Formula & System & Theory & Remark & Shortest Cu-Cu bond distance [Å] & Maximum bond distance r$_{max}$(Cu–Cu) [Å] & r(Cu_surf–Ge_ads) [Å] \\
\hline
bare Cu(111) & surface Cu atom (bonded to 9 Cu, and to Ge of the adsorbate; level with the adsorbate-free surface's top heavy atom) beside intact adsorbed GeH2, coverage 1.14 per nm² & r2SCAN+rVV10 & at best metastable, as a reacted form is lower & 2.48 & 2.62 & 2.41 \\